First-principles data

We ran r2SCAN on Pt3S8Ta2 (010) in No. 55 (S-terminated, with Pt and S beneath) and found that its surface energy σ is 0.2 J m⁻².
We ran r2SCAN on ORuZr3 (010) in No. 63 (terminated by a half-occupied layer of O, with Zr beneath) and found that its surface energy σ is 1.4 J m⁻².